Calculated properties

Crystal & System & Theory & Remark & Result \\
\hline
non-crystalline InGaZnO$_4$ & Zn atom (neighbours O at 1.92, 1.99, 2.01 and 2.01 Å; H at 1.76 Å; nearest metal Zn at 2.79 Å; 1.76 Å from the defect) at interstitial H (charge 0; as H on metal; nearest metals Zn at 1.7 Å, Zn at 1.8 Å, In at 2.4 Å, Zn at 2.5 Å and In at 3.2 Å) & LAK on r²SCAN geometries & a learned potential made the glass; this form is never the stable one in HSE06 & net s spin on the atom (in its PAW sphere) -0.010 electrons; net p spin on the atom (in its PAW sphere) -0.005 electrons; net d spin on the atom (in its PAW sphere) 0.073 electrons \\
Ga-Zn-O in the amorphous phase (Ga:Zn at. ratio 1:1) & Zn atom (neighbours O at 1.85, 1.97 and 1.97 Å; nearest metal Ga at 2.71 Å; 2.04 Å from the defect) at an O vacancy (charge +1; the missing O was bonded to 1 Ga and 2 Zn; nearest metals Ga at 1.7 Å, Zn at 2.0 Å, Zn at 2.1 Å, Zn at 2.9 Å and Zn at 3.8 Å) & LAK on r²SCAN geometries & a learned potential made the glass; this form is never the stable one in HSE06 & net s spin on the atom (in its PAW sphere) 0.004 electrons; net p spin on the atom (in its PAW sphere) 0.014 electrons; net d spin on the atom (in its PAW sphere) 0.014 electrons \\
In-Zn-O in the amorphous phase (In:Zn at. ratio 1:3) & Zn atom (neighbours O at 1.97, 2.02, 2.03 and 2.05 Å; H at 1.71 Å; nearest metal Zn at 2.79 Å; 1.71 Å from the defect) at interstitial H (charge 0; as H on metal; nearest metals Zn at 1.7 Å, Zn at 2.1 Å, Zn at 2.5 Å, Zn at 2.8 Å and Zn at 3.1 Å) & r²SCAN & a learned potential made the glass; the structure isn't a minimum in HSE06; this form is never the stable one in HSE06 & net s spin on the atom (in its PAW sphere) -0.009 electrons; net p spin on the atom (in its PAW sphere) 0.001 electrons; net d spin on the atom (in its PAW sphere) 0.098 electrons \\
a-InGaZnO (In:Ga:Zn = 1:1:2) & In atom (neighbours O at 2.10, 2.13, 2.15, 2.16 and 2.18 Å; nearest metal Ga at 2.99 Å; 3.16 Å from the defect) at interstitial H (charge 0; as H on metal; nearest metals Zn at 1.7 Å, Zn at 1.7 Å, Ga at 2.7 Å, Zn at 3.1 Å and In at 3.2 Å) & HSE06 on r²SCAN geometries & a learned potential made the glass; the structure isn't a minimum in HSE06; this form is never the stable one in HSE06 & net s spin on the atom (in its PAW sphere) -0.002 electrons; net p spin on the atom (in its PAW sphere) -0.003 electrons; net d spin on the atom (in its PAW sphere) 0.001 electrons \\
a-InGaZnO (In:Ga:Zn = 5:1:6) & In atom (neighbours O at 2.07, 2.09, 2.11, 2.17 and 2.17 Å; nearest metal Zn at 3.08 Å; 2.55 Å from the defect) at interstitial H (charge 0; as H on metal; nearest metals Zn at 1.7 Å, Zn at 2.0 Å, Zn at 2.5 Å, In at 2.6 Å and Zn at 3.0 Å) & HSE06 on r²SCAN geometries & a learned potential made the glass; the structure isn't a minimum in HSE06; this form is never the stable one in HSE06 & net s spin on the atom (in its PAW sphere) -0.002 electrons; net p spin on the atom (in its PAW sphere) -0.003 electrons; net d spin on the atom (in its PAW sphere) 0.001 electrons \\
a-InGaZnO (In:Ga:Zn = 3:1:2) & In atom (neighbours O at 2.03, 2.04, 2.08, 2.24 and 2.30 Å; nearest metal Zn at 3.01 Å; 5.35 Å from the defect) at an O vacancy (charge +1; the missing O was bonded to 1 In, 1 Ga and 2 Zn; nearest metals Ga at 1.9 Å, Zn at 2.0 Å, Zn at 2.4 Å, In at 2.6 Å and In at 3.4 Å) & HSE06 on r²SCAN geometries & a learned potential made the glass; this form is never the stable one in HSE06 & net s spin on the atom (in its PAW sphere) 0.002 electrons; net p spin on the atom (in its PAW sphere) 0.001 electrons; net d spin on the atom (in its PAW sphere) 0.000 electrons \\
a-InGaZnO (In:Ga:Zn = 2:1:2) & Zn atom (neighbours O at 1.93, 1.96 and 2.01 Å; nearest metal Zn at 2.81 Å; 1.47 Å from the defect) with the most spin in its sphere at an O vacancy (charge +1; the missing O was bonded to 1 In and 3 Zn; nearest metals Zn at 1.5 Å, Zn at 2.1 Å, In at 2.5 Å, Zn at 3.5 Å and Ga at 3.6 Å) & HSE06 on r²SCAN geometries & a learned potential made the glass; it may ionize in a larger cell; this form is never the stable one in HSE06 & net s spin on the atom (in its PAW sphere) 0.090 electrons; net p spin on the atom (in its PAW sphere) 0.069 electrons; net d spin on the atom (in its PAW sphere) -0.007 electrons \\
a-InGaZnO (In:Ga:Zn = 3:2:1) & In atom (neighbours O at 2.03, 2.12, 2.13, 2.18 and 2.29 Å; nearest metal Ga at 3.13 Å; 4.57 Å from the defect) at an O vacancy holding one H (charge 0; as H on metal; the missing O was bonded to 2 In and 1 Ga; nearest metals Ga at 1.9 Å, In at 2.0 Å, In at 2.3 Å, Ga at 3.3 Å and Zn at 3.4 Å) & r²SCAN & a learned potential made the glass; it may ionize in a larger cell; this form is never the stable one in HSE06 & net s spin on the atom (in its PAW sphere) 0.003 electrons; net p spin on the atom (in its PAW sphere) 0.002 electrons; net d spin on the atom (in its PAW sphere) 0.001 electrons \\
Ga-Zn-O in the amorphous phase (Ga:Zn at. ratio 1:5) & Ga atom (neighbours O at 1.84, 1.90 and 1.92 Å; H at 1.57 Å; nearest metal Zn at 2.81 Å; 1.57 Å from the defect) at an O vacancy holding one H (charge 0; as H on metal; the missing O was bonded to 1 Ga and 2 Zn; nearest metals Ga at 1.6 Å, Zn at 2.1 Å, Zn at 2.9 Å, Zn at 3.1 Å and Zn at 3.5 Å) & r²SCAN & a learned potential made the glass; this form is never the stable one in HSE06 & net s spin on the atom (in its PAW sphere) 0.001 electrons; net p spin on the atom (in its PAW sphere) 0.005 electrons; net d spin on the atom (in its PAW sphere) 0.000 electrons \\
non-crystalline Ga$_2$O$_3$ & Ga atom (neighbours O at 1.83, 1.85 and 1.93 Å; nearest metal Ga at 3.07 Å; 1.91 Å from the defect) with the most spin in its sphere at an O vacancy (charge +1; the missing O was bonded to 3 Ga; nearest metals Ga at 1.9 Å, Ga at 2.3 Å, Ga at 2.5 Å, Ga at 2.7 Å and Ga at 2.9 Å) & r²SCAN & a learned potential made the glass; the structure isn't a minimum in HSE06; this form is never the stable one in HSE06 & net s spin on the atom (in its PAW sphere) 0.145 electrons; net p spin on the atom (in its PAW sphere) 0.109 electrons; net d spin on the atom (in its PAW sphere) 0.003 electrons \\
In-Ga-O in the amorphous phase (In:Ga at. ratio 1:2) & O atom (neighbours Ga at 1.86 Å (which has 4 O), Ga at 1.86 Å (3 O), Ga at 1.95 Å (5 O); 2.84 Å from the defect) at an O vacancy (charge +1; the missing O was bonded to 3 Ga; nearest metals Ga at 1.9 Å, Ga at 2.0 Å, Ga at 2.5 Å, In at 3.2 Å and Ga at 3.3 Å) & LAK on r²SCAN geometries & a learned potential made the glass; it may ionize in a larger cell; this form is never the stable one in HSE06 & net s spin on the atom (in its PAW sphere) 0.007 electrons; net p spin on the atom (in its PAW sphere) 0.039 electrons \\
In-Zn-O in the amorphous phase (In:Zn at. ratio 1:2) & Zn atom (neighbours O at 1.93, 1.97 and 1.99 Å; nearest metal Zn at 2.85 Å; 1.74 Å from the defect) with the most spin in its sphere at an O vacancy (charge +1; the missing O was bonded to 2 In and 1 Zn; nearest metals Zn at 1.7 Å, In at 2.1 Å, In at 2.1 Å, Zn at 2.9 Å and Zn at 3.2 Å) & LAK on r²SCAN geometries & a learned potential made the glass; this form is never the stable one in HSE06 & net s spin on the atom (in its PAW sphere) 0.037 electrons; net p spin on the atom (in its PAW sphere) 0.043 electrons; net d spin on the atom (in its PAW sphere) 0.003 electrons \\
In-Ga-O in the amorphous phase (In:Ga at. ratio 1:5) & Ga atom (neighbours O at 1.82, 1.89 and 1.91 Å; nearest metal Ga at 2.89 Å; 1.87 Å from the defect) with the most spin in its sphere at an O vacancy (charge +1; the missing O was bonded to 4 Ga; nearest metals Ga at 1.9 Å, Ga at 2.1 Å, Ga at 2.4 Å, Ga at 2.4 Å and Ga at 3.2 Å) & LAK on r²SCAN geometries & a learned potential made the glass; this form is never the stable one in HSE06 & net s spin on the atom (in its PAW sphere) 0.131 electrons; net p spin on the atom (in its PAW sphere) 0.111 electrons; net d spin on the atom (in its PAW sphere) 0.007 electrons \\
a-InGaZnO (In:Ga:Zn = 1:2:1) & O atom (neighbours Ga at 1.83 Å (which has 3 O), Zn at 1.99 Å (4 O), In at 2.12 Å (5 O); 2.9 Å from the defect) at an O vacancy holding one H (charge 0; as H on metal; the missing O was bonded to 1 In, 2 Ga and 1 Zn; nearest metals Ga at 1.7 Å, In at 1.8 Å, Ga at 2.1 Å, Zn at 2.6 Å and Zn at 3.6 Å) & LAK on r²SCAN geometries & a learned potential made the glass; this form is never the stable one in HSE06 & net s spin on the atom (in its PAW sphere) 0.004 electrons; net p spin on the atom (in its PAW sphere) 0.057 electrons \\
Ga-Zn-O in the amorphous phase (Ga:Zn at. ratio 5:1) & Ga atom (neighbours O at 1.83, 1.84, 1.86 and 1.88 Å; nearest metal Zn at 2.93 Å; 4.13 Å from the defect) at an O vacancy (charge +1; the missing O was bonded to 2 Ga and 1 Zn; nearest metals Ga at 1.6 Å, Zn at 2.0 Å, Ga at 2.5 Å, Ga at 2.8 Å and Ga at 3.2 Å) & HSE06 on r²SCAN geometries & a learned potential made the glass; this form is never the stable one in HSE06 & net s spin on the atom (in its PAW sphere) 0.003 electrons; net p spin on the atom (in its PAW sphere) 0.003 electrons; net d spin on the atom (in its PAW sphere) 0.001 electrons \\
In-Ga-O in the amorphous phase (In:Ga at. ratio 2:1) & In atom (neighbours O at 2.12, 2.14, 2.15, 2.16 and 2.25 Å; nearest metal In at 3.21 Å; 4.45 Å from the defect) at an O vacancy (charge +1; the missing O was bonded to 2 In and 1 Ga; nearest metals In at 1.8 Å, In at 2.1 Å, Ga at 2.6 Å, Ga at 3.2 Å and Ga at 3.4 Å) & HSE06 on r²SCAN geometries & a learned potential made the glass; this form is never the stable one in HSE06 & net s spin on the atom (in its PAW sphere) 0.003 electrons; net p spin on the atom (in its PAW sphere) -0.001 electrons; net d spin on the atom (in its PAW sphere) 0.001 electrons \\